DFT results

Within HSE06 on r2SCAN+rVV10 geometries, Ca-doped rock-salt MgO (2 Ca replacing Mg in 16 formula units) (one quasi-random structure, cell and atomic positions fully optimized) (remark: not checked against measurements) is found to have an energy relative to 0.875 rock-salt MgO + 0.125 rock-salt CaO of 106.6 meV per formula unit.